Calculated properties

We ran HSE06 on r2SCAN geometries on a Zn atom (bonded to 4 O; 3.75 Å from the defect) at an O vacancy (charge +2; the missing O was bonded to 2 In and 1 Ga; nearest metals In at 2.5 Å, In at 2.6 Å, Ga at 2.6 Å, Ga at 3.2 Å and Zn at 3.2 Å) in amorphous InGaZnO4 cooled from the melt at 3 K/ps (remark: such values missed their lab check; a learned potential made the glass) and found that its C_Q (e²qQ/h) of ⁶⁷Zn is 18.6 MHz.
We ran GGA-PBEsol on 3-atom Ru cluster supported on α-cristobalite SiO2(101) with a single-silanol density of 4.9 nm⁻² (before reaction with the surface) (remark: the same calculation in r2SCAN+rVV10 missed its lab check; may include a change of the surface itself; rests on an intact structure that is metastable against reacting with the surface; the flat form isn't level) and found that its energy of the heaped or upright form less the flat-lying form is 0.10 eV.